Calculated properties

| Compound | Symmetry | System | Functional | Remark | Result |
|---|---|---|---|---|---|
| isolated Pt adatom at the A-type step (square microfacet) of Zr(0001) | - | - | RPBE | the same calculation in r2SCAN+rVV10 missed its lab check on metal adatoms; the slab's magnetism may be an artefact | adsorption energy at the step's foot, from the free atom (negative if bound) -7.118 eV |
| AlSb | - | substitutional Au impurity at the Al site (Au_Al) | DD-RSH-CAM | - | distance from the Au atom to its nearest neighbour, Sb (charge 0) 2.66 Å; displacement of the Au atom from the lattice site (charge 0) 0.13 Å |
| hexagonal BN | - | substitutional Be impurity at the B site (Be_B), at the measured lattice, charge 0, spin 1/2, about C2v symmetry, nucleus: N with 3 B at 1.44 to 1.45 Å, 2.45 Å from the atom with the most spin, mean of 2 alike | hybrid DFT (HSE06) | - | net p spin on the atom (in its PAW sphere) 0.035 electrons |
| the reaction Si3H8* → SiH3SiH2SiH2* + H* on Si-terminated C54-TiSi2(111) precovered with 8.8 Br per nm² | - | 1.36 nm² cell | rev-vdW-DF2 | the layer has a lower arrangement that the search missed; the surface itself rearranges; counts from the reactant's rearranged layer; the top may be too high, as its layer is in a higher form than the reactant's; the search may have missed a lower arrangement of the layer; may include a further rebuilding of the surface; the layer is metastable | Si-H distance in the transition state (breaking bond) 2.01 Å; magnitude of the transition state's imaginary frequency (rigid slab) 862 cm-1; net Bader charge on the adsorbate in the transition state -0.28 e; zero-point correction to the forward barrier -0.07 eV |
| titanium impurity at the CSL Σ9 (114)[1-10] symmetric tilt boundary in fcc iridium | - | one segregated atom for every 1.25 nm² of boundary | RPBE | the same calculation in r2SCAN missed its lab check | segregation energy from a substitutional site in bulk Ir (negative if bound) (most stable site) -0.42 eV |
| OH-terminated α-cristobalite SiO2(101) with 4.9 single Si-OH groups per nm² | - | band of the O-H stretch of OH bonded to Hf (the lower in wavenumber of 2 such; one mode per cell) at the reacting site before the step O-HfCl(OH)2* + H2O → O-Hf(OH)3* + HCl (earlier: HfCl4 binds at O-H and loses Cl as HCl, then H2O replaces the grafted group's Cl with OH, releasing HCl (twice)), slab model with a cell area of 1.6 nm² | r2SCAN+rVV10 | - | mean length of the stretching bonds 0.962 Å; Cartesian force constant between the bond's two atoms (along the bond) 49.6 eV/Å² |
| ordered PbZr0.5Ti0.5O3 | R3m, no. 160 | substitutional Al impurity at the Ti site (Al_Ti) | hybrid DFT (HSE06) | the host's gap is unsure; not checked against measurements | transition level above valence band (+1/-1) 0.33 eV |
| gaseous HfCl4(NCMe) | - | name: (acetonitrile)tetrachlorohafnium | ωB97M-V//ωB97X-D3(BJ) | not checked against measurements; the ion may have a lower form | adiabatic electron affinity (the anion is rearranged) 1.29 eV |
| amorphous Ru30Si45O25 | - | melt-quenched, atoms at rest | LDA + Kubo-Greenwood on PBEsol geometries | the same calculation in r2SCAN missed its lab check on glasses; the true value may be far higher, owing to localization; glasses richer in Si come out far too low; its elements have begun to separate, so it may depend on the cell's size; a learned potential made the glass | residual resistivity 734 μΩ cm |
| Au | Fm-3m, no. 225 | vacancy-mediated Fe diffusion, substituting for Au, as a complex with a vacant Au site | DFT (r2SCAN) | - | Bader charge of Fe (at the transition state) 0.89 e; magnetic moment of Fe (at the transition state) 3.29 μB; relaxation volume (at the transition state) -6.9 Å³; shortest Fe-Au distance (at the transition state) 2.59 Å |
| a-InGaZnO4 (6.9 OH/nm²) | - | band of the Ga-O stretch of O bonded to Ga and Si (one mode per cell) at the reacting site before the step O-SiH2(NHtBu)* + H2O → O-SiH2(OH)* + tBuNH2 (earlier: SiH2(NHtBu)2 binds at O-H and loses NHtBu as tBuNH2), slab model with a cell area of 1.2 nm² | DFT (PBEsol) | one small patch, and a learned potential made the glass | mean length of the stretching bonds 1.799 Å |
| ordered Hf0.5Zr0.5O2 | Pc, no. 7 | pair made of a substitutional Al impurity at the Zr site and a substitutional La impurity at the Zr site (Al_Zr–La_Zr), polar orthorhombic phase, Hf and Zr in alternate (001) planes, charge -2, atom: O with 1 Al at 1.85 Å, 1 Hf at 2.03 Å and 1 La at 2.30 Å, 1.8 Å from the defect | r2SCAN ΔSCF | such values missed their lab check | core-level O 1s binding-energy shift (relative to the same site in the perfect crystal) -0.55 eV; core-level O 1s binding-energy shift (relative to the mean over O's sites in the perfect crystal) -0.77 eV; initial-state part of the O 1s shift (relative to the same site in the perfect crystal) -0.75 eV; final-state (screening) part of the O 1s shift (relative to the same site in the perfect crystal) 0.20 eV |
| single O atom on suspended graphene containing a double vacancy | - | - | rev-vdW-DF2 on r2SCAN+rVV10 geometries | barely checked against measurements | binding energy (at its deepest site, against the free atom, positive if bound) 7.18 eV; energy relative to ½ O2 (at its deepest site) -4.12 eV; energy relative to an adatom on the pristine sheet (at its deepest site) -5.00 eV |
| bond-breaking step that turns adsorbed SiCl2F into adsorbed SiCl2 plus fluorine adatom on Si/Ti-terminated Ti5Si3(0001) | - | - | rev-vdW-DF2 | this method missed its lab check; the program warned about an electronic state; the barrier may be too low, as DFT didn't follow the whole path | activation barrier from the adsorbed reactant 0.72 eV |
| 4H-SiC | - | pair made of a substitutional S impurity at the C site and the C vacancy (S_C–V_C), at the h site of C and the k site of C, spin moment 1 μB in charge state +3 and 0 μB in charge state +2 | DFT (r2SCAN) | the pair isn't bound at some charges; such values missed their lab check | emission width at 0 K (electron capture at charge +3) 0.40 eV |
| amorphous oxide of In and Zn in the atomic ratio 1:2 | - | O atom (bonded to 2 In and 2 Zn; 3.26 Å from the defect) at an O vacancy holding one H (charge -1; as H on metal; the missing O was bonded to 2 In and 2 Zn; nearest metals In at 1.9 Å, Zn at 2.1 Å, Zn at 2.1 Å, In at 2.2 Å and Zn at 3.5 Å) | HSE06 on r2SCAN geometries | such values missed their lab check; a learned potential made the glass; it may ionize in a larger cell; metals trap two of the electrons, and in HSE06 such forms are almost never as stable as charge +1 | quadrupole coupling C_Q of ¹⁷O 2.26 MHz |
| TiN | Fm-3m | open step along [11-2] on the Ti-ended (111) surface, unreconstructed, one layer high, from the vicinal (7 11 9) surface with terraces 13.4 Å wide, second lowest-energy edge termination in PBEsol at midway chemical potentials, whose least coordinated atom is Ti with 2 neighbours, stoichiometric | r2SCAN+rVV10 on rescaled PBEsol geometries | run without spin, though a magnetic state lies lower; such dipoles came out smaller than the few measured ones | step dipole moment per period (positive if it lowers the work function) 1.150 D |
| SiH2(OH)-H + H2O2 reaction (Si–H oxidation, aqueous) | - | reactants plus 3 explicit H2O, etchant conc. 1 M, multistep oxidative route | ωB97M-V/SMD//B3LYP-D4 | this method missed its lab check | Gibbs energy barrier at 25 °C (largest rise from the reactants or any minimum reached first) 116.4 kJ/mol; log10 of the Eyring rate per bond in s⁻¹ (25 °C, 1 mol/L of etchant) -7.6; log10 of the second-order Eyring rate constant per bond in L mol⁻¹ s⁻¹ (25 °C, dilute limit) -7.6 |
| amorphous In-Ga-Zn oxide (In:Ga:Zn = 5:1:3) | - | Ga atom (bonded to 5 O at 1.81 to 2.20 Å), defect-free, quenched sample 6 | r2SCAN with semicore states | such values missed their lab check; a learned potential made the glass; the sign means little, as η is near 1 | quadrupole coupling C_Q of ⁷¹Ga -25.1 MHz |
| monoclinic ZrO2 | - | substitutional Ti impurity at the Zr site (Ti_Zr), charge -1, spin 1/2, about C1 symmetry, nucleus: Zr with 7 O at 2.06 to 2.29 Å, 3.43 Å from the atom with the most spin | r2SCAN on HSE06 geometries | hardly checked against measurements for such a metal; the isotropic part is numerically unsure by about 3 MHz; the isotropic part lacks core polarization; in a test radical the isotropic part was over 25% off the all-electron value | isotropic ⁹¹Zr hyperfine coupling a -3.56 MHz |
| monoclinic HfO2 | P21/c, no. 14 | pair made of a substitutional Al impurity at the Hf site and a substitutional W impurity at the Hf site (Al_Hf–W_Hf), charge -1, spin 1, about C1 symmetry, nucleus: O with 1 W at 2.14 Å and 3 Hf at 2.15 to 2.26 Å, 2.14 Å from the atom with the most spin | hybrid DFT (HSE06) | - | principal ¹⁷O hyperfine value (smallest in size) 0.29 MHz; principal ¹⁷O hyperfine value (middle in size) -3.59 MHz; principal ¹⁷O hyperfine value (largest in size) 5.25 MHz; core-polarization part of the isotropic ¹⁷O hyperfine coupling 1.71 MHz |
| F/NH-terminated β-Si3N4(0001) (6.0 F/nm², 6.0 NH/nm²) | - | etch step (*N)2SiF2 + HF(g) + HF(g) → (*N)SiF3 + *NH + HF(g) (HF breaking the Si-N back bond, with a second HF as the proton's relay; once the site has reacted with 1 HF; the site also has a dative bond to *NH2), lateral cell size: 1.50 nm² | r2SCAN+rVV10 | other bonds change too | length of the new Si-F bond in the product 1.58 Å; length of the new N-H bond in the product 1.02 Å |
| In interstitial near the amorphous Al2O3/amorphous InGaZn4O7 interface | - | 4.5 Å into the amorphous Al2O3 from interface 2, bonded to 6 O at charge +3, bonded to 1 Al + 1 O at charge +1 | HISS | one site in one model; one charge is only metastable; the same calculation in HSE06 missed its lab check | transition level above valence band of amorphous InGaZn4O7 (+3/+2) 4.30 eV; transition level above valence band of amorphous InGaZn4O7 (+3/+1) 3.74 eV |
| gaseous InMe2(CF3) | - | name: dimethyl(trifluoromethyl)indium | binary-encounter-Bethe (BEB) theory on Hartree-Fock orbitals with an ωB97M-V threshold | not checked against measurements | total electron-impact ionization cross section at 10 eV 0.0165 Å² |